First-principles data

With DD-RSH-CAM, we obtain for the point defect Co$_\text{Ti}$ in PZT 50/50 in No. 160 a distance from the Co atom to its nearest neighbour, O (charge -2) of 2.08 Å and a displacement of the Co atom from the lattice site (charge -2) of 0.08 Å.